DFT results

CsKZnBe2Te4 [C2/m, no. 12] was studied in r²SCAN+rVV10, where its bulk modulus equals 25 GPa.
Within r2SCAN meta-GGA, Ta6Ga2Ge9As [C2, no. 5] is found to have a bulk modulus of 164 GPa.
Within r²SCAN+rVV10, Ga5SbAs4 [P21, no. 4] is found to have a bulk modulus of 70 GPa.
FePd6 [C2/m] was studied in r2SCAN meta-GGA, where its bulk modulus equals 185 GPa.
Within r2SCAN meta-GGA, Ti2SnO6 [P-31m] is found to have a bulk modulus of 222 GPa.
Within r2SCAN meta-GGA, Li6Nb2O7 [P-1, no. 2] is found to have a bulk modulus of 103 GPa.
Within r2SCAN meta-GGA, Sc3AlN2 [P63/mmc, no. 194] is found to have a bulk modulus of 134 GPa.
KZr3O2N2 [R3m, no. 160] was studied in r2SCAN meta-GGA, where its bulk modulus equals 155 GPa.
YCdScTe4 [Imma, no. 74] was studied in r²SCAN+rVV10, where its bulk modulus equals 48 GPa.
Within r2SCAN meta-GGA, CaNd2Pt2 [R-3, no. 148] is found to have a bulk modulus of 63 GPa.
GaSbO4 [I41md, no. 109] was studied in r2SCAN meta-GGA, where its bulk modulus equals 214 GPa.
Within r2SCAN meta-GGA, Tm6Ta5C11 [R-3m, no. 166] is found to have a bulk modulus of 222 GPa.